Within HSE06, the neutral tin vacancy in intermetallic Pt$_{9}$Sn$_{2}$Bi in P4/mmm (24-atom cell, chemical potentials of the pure elements) (remark: doubtful: it includes the strain energy of another functional's geometry) is found to have a formation energy of 2.68 eV. Within LAK, the neutral gallium vacancy (site 4 of 4) in Ga$_{4}$Al$_{3}$AsSb$_{6}$ in P1 (simulation box of 42 atoms) (remark: doubtful: the moment doesn't fit the electron count, so bands are partly filled on this k-mesh) is found to have a net spin moment of the cell of 1.222 μB and a largest spin moment on one atom of 0.123 μB. A slab model of the (110) surface of intermetallic AuAg$_{8}$ (approximately 12 Å thick, {100} in cubic notation, with indium replacing the outermost silver) was studied in LDA, where its density of states within about 0.2 eV of the Fermi level equals 0.367 states/eV per atom. Within vdW-DF3-opt1, intermetallic ScZrRuAg in P4mm (remark: doubtful: it includes the strain energy of another functional's geometry) is found to have a formation energy of -0.44 eV per atom. Within r2SCAN, a slab model of the (100) surface of zirconium titanium arsenide (ZrTiAs) (about 8 Å thick, with scandium in place of the outermost titanium) (remark: doubtful) is found to have a work function of 3.31 eV. Within DD-RSH-CAM, Pb substituting for Ga (site 2 of 4) in δ-GaSe in P63mc (1 in 24) is found to have a calculated gap between filled and empty levels of 0.373 eV and a largest spin moment on one atom of 0.126 μB. A substitutional gold impurity at the copper site (next to 3 Co and 9 Cu) in intermetallic CoCu in R$\bar{3}$m (25% Au doping) was studied in LDA, where its density of states within about 0.4 eV of the Fermi level equals 0.819 states/eV per atom, its spin polarisation near the Fermi level equals -53.97 %, its net spin moment of the cell equals 6.369 μB and its largest spin moment on one atom equals 1.644 μB. Within r2SCAN, the (001) surface of Mg4YPt2 in P42/mnm (6.7 Å film) is found to have a surface energy of 1.17 J/m². Within PBEsol, a (100)-oriented intermetallic Ag$_{3}$Zn$_{4}$Al$_{4}$ surface in P$\bar{1}$ (film thickness 14.1 Å) is found to have a work function of 4.38 eV. Within PBEsol, europium silver copper germanide (EuAgCuGe$_{2}$) in F222 is found to have a magnetic moment of 1.35 μB per atom. a (001)-oriented intermetallic MnNi$_{2}$ surface in I4$_{1}$/amd (film thickness 10.8 Å) was studied in r2SCAN, where its magnetic moment equals 1.69 μB per atom. Within HSE06, a slab model of the (110) surface of intermetallic AuCu$_{2}$Zn (~9 Å thick ({101} of the parent tetragonal lattice), outermost Au replaced by Ag) is found to have a work function of 4.57 eV.